Computed values

Task: estimate the MACE-MPA-0 (machine-learned potential) result for trigonal Hf2N4VZr [P3m1].
Answer: bulk modulus K 242 GPa

Q: What does DFT-PBEsol give for NbPtAl [F-43m]?
A: The bulk modulus K is 179 GPa.

Q: What does PET-MAD-S 1.6 (machine-learned potential) give for Li2HgSiSe4 [I-4]?
A: The bulk modulus K is 35 GPa.

Task: estimate the DFT-PBEsol result for trigonal N2TiZn [P3m1].
Answer: bulk modulus K 215 GPa

Task: estimate the DFT-PBEsol result for orthorhombic N2NbTa [Pmm2].
Answer: bulk modulus K 350 GPa

Q: What does DFT-PBEsol give for tetragonal Cd4Se5Sn [I4/mmm]?
A: The bulk modulus K is 67 GPa.

Task: estimate the DFT-PBEsol result for rhombohedral Ge2HfMo [R-3m].
Answer: bulk modulus K 148 GPa

Q: What does DFT-HSE06 give for hexagonal GeRhTi [P6_3/mmc]?
A: The bulk modulus K is 197 GPa.